Computed values

compound  space group  functional  remark  formation energy per atom [eV/atom]
Ti2Si3C5  No. 160  SevenNet-l3i5+D3(BJ) (machine-learned potential)  -  -0.19
AlBN2  No. 187  MACE-MPA-0 (machine-learned potential)  doubtful: it includes the strain energy of another functional's geometry  -0.43